Calculated properties

Q: What does HSE06 give for oxygen in an interstitial position in GaP (charge-neutral)?
A: The shortest O–P interatomic distance is 1.57 angstrom, the shortest O–Ga interatomic distance is 1.84 angstrom, the separation of oxygen from its 2nd nearest neighbouring gallium atom is 2.73 angstrom, the separation of oxygen from its 2nd nearest neighbouring phosphorus atom is 3.00 angstrom and the 3rd shortest O–P interatomic distance is 3.07 angstrom.